* Ba<sub>4</sub>SrCa<sub>3</sub>Te<sub>8</sub> in No. 166: r2SCAN+rVV10 (remark: doubtful: it includes the strain energy of another functional's geometry) energy of mixing from BaSrTe2 and BaCaTe2 in the R-3m structure 3.919 meV/atom